DFT-HSE06 run on TiWN (P31m) (remark: doubtful: it includes the strain energy of another functional's geometry) finished: enthalpy of formation = -0.90 eV/atom
r2SCAN+SOC run on monoclinic lutetium dititanate (C2/m), +3% strain applied along the [001] axis finished: calculated energy gap = 3.92 eV
DFT-PBEsol run on trigonal YGa3Al2 (P-3m1) finished: wavenumber of the lowest-lying optical phonon at the Brillouin zone centre (negative if imaginary) = 83.41 1/cm, ρ_ph(300 K) in the ab plane = 11.69 μΩ cm, phonon resistivity ρ_ph parallel to c at room temperature = 23.71 μΩ cm, electron-phonon coupling constant λ = 0.263, conduction-electron mean free path at room temperature = 17.47 nm
DFT-HSE06 run on monoclinic Ir3Al5 (P2/m) finished: bulk modulus = 139 GPa
r2SCAN+rVV10 run on hexagonal bismuth selenide bromide (P6_3mc) finished: cell volume per atom = 31.6 Å3/atom
PET-OMat-S (machine-learned potential) run on triclinic AgCuCdSnSe3S (P1) finished: enthalpy of formation = -0.36 eV/atom
DFT-PBEsol run on tetragonal Hf2ZrIn (P4/mmm) finished: density of states N(E) averaged over approximately E_F ± 0.2 eV = 0.830 states/eV per atom, Fermi velocity averaged over the Fermi surface = 3.626 10⁵ m/s, G_H = 47.87 GPa, isotropic Young's modulus in the Voigt–Reuss–Hill (VRH) scheme = 124.8 GPa, elastic constant C11 = 200.0 GPa, elastic constant C12 = 27.39 GPa
DFT-r2SCAN run on Ta2AuAl (Cmm2), on the lattice of Ta2AuZn finished: average nearest-neighbor distance ⟨d_NN⟩ = 2.741 Å, average distance from the Al site to its 12 nearest neighbors = 2.836 Å
DFT-HSE06 run on MnSnF6 (P-1) finished: total magnetic moment per atom = 0.00 μB/atom
DFT-r2SCAN run on orthorhombic MgPd5 (Cmmm), biaxially strained by -1.2% in the (001) plane (remark: without LO-TO splitting) finished: maximum zone-center phonon frequency (no LO-TO splitting) = 266 1/cm
DFT-PBEsol run on tetragonal HfRhCuSi2 (I-4m2) finished: density of states N(E) averaged over approximately E_F ± 0.2 eV = 0.437 states/eV per atom, G_H = 67.71 GPa, isotropic Young's modulus in the Voigt–Reuss–Hill (VRH) scheme = 181.1 GPa, elastic constant C11 = 220.9 GPa, elastic constant C12 = 161.1 GPa, elastic constant C13 = 154.7 GPa
DFT-PBEsol run on tetragonal TaGeAs (I4mm) finished: enthalpy of formation = -0.33 eV/atom
HISS run on BaSr2Zn (I4/mmm) finished: calculated energy gap = 0.00 eV
DFT-r2SCAN run on tetragonal K2GeCl6 (I4/m), sheared by +3% between the [100] and [001] axes finished: strain energy = 0.521 meV atom⁻¹, τ = 0.230 GPa
HSEsol run on rhombohedral CsRb2BiF6 (R3) finished: calculated energy gap = 6.19 eV
DFT-HSE06 run on CsScS2 (P63/mmc), -4.5% uniaxial strain along [1-100] finished: length of lattice vector a = 3.764 Å, unit-cell parameter c = 15.95 Å, mass per unit volume = 3.991 g cm⁻³, average nearest-neighbor distance ⟨d_NN⟩ = 2.778 Å, smallest first-neighbour distance of sulfur = 2.570 Å, largest S–ligand distance in the first coordination shell = 2.632 Å